Simulation summary

## clean Mo(110), surface Mo atom (bonded to 10 Mo, and to Si of the adsorbate; level with the adsorbate-free surface's top heavy atom; one of 2 alike) beside reacted Si(nPr)Cl3 (split into C3H7Si (on Mo) and 3 × Cl (on Mo)), surface coverage 0.89 nm⁻²
r2SCAN ΔSCF on r2SCAN+rVV10 geometries results
remark: its lab check passed, but had no case like this; other products may be lower
Mo 3d5/2 core-level binding energy (CLBE, Fermi-level reference, aligned to one measured peak): 227.58 eV
Mo 3d5/2 core-level shift with respect to the substrate line: -0.31 eV
Mo 3d5/2 CLS in the initial-state approximation, relative to the substrate peak: -0.28 eV
core-hole screening contribution to the Mo 3d5/2 BE shift relative to the substrate signal: -0.03 eV